r²SCAN+rVV10 gives the reaction AsH3 → AsH2* + H* (opening one of the surface's Si-Si bonds) on Si(110):H with one Si–H bond per top-layer atom (1.25 nm² cell) a As-Si distance at the transition state (a bond that the reaction forms) of 2.36 Å, a H-Si distance at the transition state (a bond that the reaction forms) of 2.29 Å, a As-H distance at the transition state (a bond that the reaction breaks) of 1.54 Å, a Si-Si distance at the transition state (a bond that the reaction breaks) of 3.74 Å and a lower bound on the transition state's imaginary frequency of 418 cm-1.